DFT results

crystal & system & method & remark & result \\
\hline
bare W(110) slab & reaction MoO2Br2 → MoO2Br* + Br* at a full inhibitor layer of (dimethylamino)trimethylsilane (bound by SiMe3(NMe2) → SiC5H14N* + ½ H2; 2.0 per nm²), less one molecule per cell,, 1.48 nm² surface unit cell, gas-phase pressure of 10 Pa & transition-state theory on optB88-vdW//r²SCAN+rVV10 & not checked against measurements; with estimated vibrations & log10 of the rate constant of the reaction from the adsorbed state in s⁻¹ (400 °C) 13.1 \\
amorphous HfO2 with 6.7×10¹⁴ OH/cm² & reaction InCp → In* + C5H5* (InCp = (cyclopentadienyl)indium), 1.19 nm² surface unit cell, gas-phase pressure of 10 Pa & transition-state theory on optB88-vdW//r²SCAN+rVV10 & r2SCAN+rVV10 missed its lab check on sticking probabilities; one patch of a glass that a learned potential made; with estimated vibrations & log10 of the rate constant of the reaction from the adsorbed state in s⁻¹ (250 °C) 6.7 \\
bare Ru(10-10) slab & RuO4 adsorbed, in-plane cell area 0.92 nm² & optB88-vdW//r²SCAN+rVV10 & not checked against measurements; a bond of the adsorbed molecule is much longer than in the gas; its electronic state is in doubt; r2SCAN+rVV10's magnetism here may be an artefact & molecular adsorption energy (negative if bound) -7.11 eV \\
clean (100)-oriented TiN surface & reaction Mo(CO)6 → Mo(CO)5* + CO* at a full inhibitor layer of butanoic acid (bound by nPrCOOH → C4H7O2* + ½ H2; 5.6 per nm²), less one molecule per cell,, in-plane cell area 1.78 nm² & rev-vdW-DF2//r²SCAN+rVV10 & not checked against measurements; a product has no bond to the surface, and might desorb & reaction energy (from the separated reactants to the adsorbed products) 0.92 eV \\
amorphous SiO2 with 4.1 OH per nm² & bis(N,N'-diisopropylacetamidinato)cobalt adsorbed, 1.45 nm² cell & HSE06-D3(BJ)//r²SCAN+rVV10 & not checked against measurements; one patch of a glass that a learned potential made; the slab has a lower form & molecular adsorption energy (negative if bound) -1.51 eV \\
bare Mo(110) & reaction ZnEt2 → C4H9Zn* + H* (by C-H scission; ZnEt2 = diethylzinc) at a full inhibitor layer of butanethiol (bound by BuSH → C4H9S* + ½ H2; 5.9 per nm²), 1.54 nm² cell & rev-vdW-DF2//r²SCAN+rVV10 & not checked against measurements; other bonds change too; the inhibitors move aside, over an unknown barrier & reaction energy (from the separated reactants to the adsorbed products) 0.47 eV \\
bare Cu(100) slab & reaction [C4H9S]* + Ru(EtCp)2 → EtCp* + [C4H9S]Ru(EtCp) (Ru(EtCp)2 = bis(ethylcyclopentadienyl)ruthenium) at a full inhibitor layer of butanethiol (bound by BuSH → C4H9S* + ½ H2; 5.9 per nm²), in-plane cell area 1.01 nm² & rev-vdW-DF2//r²SCAN+rVV10 & not checked against measurements; a surface atom is drawn up, over an unknown barrier; an inhibitor lifts off the surface, over an unknown barrier; from a constrained structure, not a true saddle & transition-state energy (relative to the separated reactants) 4.24 eV \\
bare Co(0001) & reaction Hf(OiPr)4 → C12H27HfO4* + H* (by C-H scission; Hf(OiPr)4 = tetraisopropoxohafnium), 1.47 nm² cell & r²SCAN+rVV10 & - & C-H distance at the transition state (a bond that the reaction breaks) 1.59 Å; lower bound on the transition state's imaginary frequency 717 cm-1 \\
amorphous Si3N4 with 4.3 NH2 and 4.3 NH per nm² & reaction N-H* + HfCp(NMe2)3 → N-Hf(C5H5)(NMe2)2* + HNMe2 (HfCp(NMe2)3 = (cyclopentadienyl)tris(dimethylamido)hafnium) at a full inhibitor layer of octylphosphonic acid (bound by OctPO3H2 + NH2* → PC8H18O3* + NH3; 4.3 per nm²), 1.16 nm² cell & HSE06-D3(BJ)//r²SCAN+rVV10 & not checked against measurements; from a constrained structure, not a true saddle; its edge-sharing tetrahedra may be unusually reactive; one patch of a glass that a learned potential made; other bonds change too; the slab has a lower form & transition-state energy (relative to the separated reactants) 14.18 eV; activation barrier (from the adsorbed state) 14.80 eV; shift of the transition-state energy by the inhibitor (inhibited less uninhibited surface, each at its best site) 14.78 eV \\
bare Pt(111) slab & reaction MoCl5 → MoCl4* + Cl* at a full inhibitor layer of pyridine (bound by pyridine → C5H4N* + ½ H2; 4.2 per nm²), in-plane cell area 1.67 nm² & optB88-vdW//r²SCAN+rVV10 & not checked against measurements; the adsorbed precursor is ionized, so this holds only at about one per cell & activation barrier (from the adsorbed state) 1.24 eV \\
(2×1)-reconstructed Si0.5Ge0.5(100) with each dimer atom capped by one H & reaction Ge-H* + SiH3Cl → Ge-Cl* + SiH4, 1.22 nm² surface unit cell, gas-phase pressure of 10 Pa & transition-state theory on r²SCAN+rVV10 & this method missed its lab check on sticking probabilities; one random arrangement of the alloy & Arrhenius activation energy of the reaction from the adsorbed state (250 °C) 1.57 eV; log10 of the prefactor of the reaction from the adsorbed state in s⁻¹ (250 °C) 12.4; log10 of the rate constant of the reaction from the adsorbed state in s⁻¹ (250 °C) -2.7; log10 of the reverse rate constant in s⁻¹ (250 °C) -1.6; log10 of the reaction probability per collision (250 °C) -16.4 \\
disordered RuO2/Ru(0001) with 3.8 OH nm⁻², a stand-in for ruthenium's native oxide & reaction O-H* + HfCp(OMe)3 → O-Hf(C5H5)(OMe)2* + MeOH (HfCp(OMe)3 = (cyclopentadienyl)trimethoxohafnium), in-plane cell area 1.57 nm² & rev-vdW-DF2//r²SCAN+rVV10 & not checked against measurements; its electronic state is in doubt; one patch of a glass that a learned potential made; the path is probably at a poor site & reaction energy (from the separated reactants to the separated products) -0.43 eV; reaction energy (from the separated reactants to the separated products, with the surface annealed) -0.86 eV \\